Calculated properties

amorphous InGaZnO4 (a-InGaZnO4), O atom (bonded to 2 Ga and 1 Zn; 2.72 Å from the defect) at an O vacancy holding one H (charge -1; as H on metal; the missing O was bonded to 2 Ga and 1 Zn; nearest metals Ga at 1.9 Å, Zn at 2.5 Å, Ga at 2.9 Å, Ga at 3.1 Å and In at 3.6 Å) | r2SCAN (remark: not checked against measurements; a learned potential made the glass; metals trap two of the electrons, and in HSE06 such forms are almost never as stable as charge +1; includes a lasting rearrangement of the glass; without the cell's charged background, about 0.2 eV higher per unit of positive charge; with the core hole its sign may differ) | initial-state contribution to the O 1s binding energy shift from the average over O atoms in the defect-free film 0.16 eV | O 1s binding energy shift in the initial-state approximation, relative to the same atom without the defect 0.16 eV